formula; symmetry; case; method; remark; result
cubic Pt₇Sb; Fm-3m, no. 225; -; hybrid DFT (HSE06); -; formation energy -0.19 eV/atom
tetragonal Mg₄ZnTe₅; I-4m2, no. 119; -; DFT (PBEsol); -; "directional harmonic mean hole mass ⟨1/m_h*⟩⁻¹ 0.383 mₑ; isotropic shear modulus μ (Hill approximation) 13.29 GPa; aggregate Young's modulus Y (VRH) 35.77 GPa; stiffness matrix element C11 60.96 GPa; stiffness matrix element C12 21.70 GPa"
rhombohedral CdGa₄P₄Se; R3m, no. 160; uniaxial strain ε = +1% along [0001]; DD-r2SCANH; -; calculated band gap E_g 2.22 eV
HfTiAu2; P4mm; -2.25% biaxial strain in the (001) plane, other dimensions held; PET-MAD-S 1.6 (machine-learned potential); -; "strain energy 17.96 meV per atom; ⟨σ_∥⟩ (tension positive) -7.457 GPa"
hexagonal HfSe; P6₃/mmc, no. 194; -; hybrid DFT (HSE06); without LO-TO splitting; highest optical phonon frequency at Γ 205 1/cm
tetragonal Na₂TiWN₄; I-4, no. 82; -; DFT (LDA); doubtful: it includes the strain energy of another functional's geometry; formation energy -1.01 eV/atom
trigonal Ga₂AlN₂As; P3m1, no. 156; -; revTPSS; -; DOS within ~0.4 eV of E_F 0.124 states/eV per atom
trigonal SrPtTeO₆; P312, no. 149; (0001) biaxial strain, ε = -3%; DFT (LDA); -; volume per atom 13.2 Å³/atom
tetragonal SrNiSi; P4/nmm, no. 129; (001) plane strained biaxially by +1%, remaining dimensions unchanged; DFT (r2SCAN); without LO-TO splitting; highest optical phonon frequency at Γ 351 1/cm
trigonal InGa₃Te₃S; P3m1, no. 156; (0001) biaxial strain, ε = -2%; r2SCAN+D3(BJ); -; volume per atom 28.6 Å³/atom
tetragonal CaRu₂Zn₂B; P4/mmm, no. 123; -; hybrid DFT (HSE06); -; lowest optical-branch frequency at the BZ center (negative for an imaginary mode) 118.3 1/cm
tetragonal Sc₂AlN₃; I4/mmm, no. 139; under an applied pressure of 4.5 GPa; hybrid DFT (HSE06); -; "lattice parameter a 3.090 Å; c lattice constant 12.91 Å; ρ_calc 4.282 g/cc; average nearest-neighbor distance ⟨d_NN⟩ 2.076 Å; shortest bond length from N to its first coordination sphere 2.054 Å; largest N–ligand distance in the first coordination shell 2.304 Å"